* amorphous In-Zn oxide (In:Zn = 1:5), O atom (bonded to 2 In and 2 Zn; 2.97 Å from the defect) at an O vacancy (charge 0; the missing O was bonded to 1 In and 3 Zn; nearest metals Zn at 1.7 Å, Zn at 1.8 Å, Zn at 2.1 Å, In at 2.2 Å and Zn at 2.9 Å): DFT (r2SCAN) (remark: such values missed their lab check; a learned potential made the glass; it may ionize in a larger cell) nuclear quadrupole coupling constant C_Q of ¹⁷O 2.29 MHz, asymmetry parameter η of the electric field gradient tensor 0.81
* amorphous indium gallium zinc oxide with an atomic ratio of In:Ga:Zn = 2:2:1, O atom (bonded to 3 In and 1 Zn at 2.12 to 2.34 Å), non-defective cell, melt-quench realization 2: DFT (r2SCAN) (remark: such values missed their lab check; a learned potential made the glass) nuclear quadrupole coupling constant C_Q of ¹⁷O -2.63 MHz, asymmetry parameter η of the electric field gradient tensor 0.21